First-principles data

[DFT (r2SCAN)] single F-for-O substitution in a low-density model of amorphous InGaZnO4 at 4.75 g/cm³, charge +1, as a fluoride ion, with F bonded to Ga at 1.91 Å, In at 2.36 Å, In at 2.47 Å (remark: a learned potential made the glass): ω_max of the defect (harmonic, host fixed) = 409 cm⁻¹, Bader partial charge on that fluorine = -0.80 e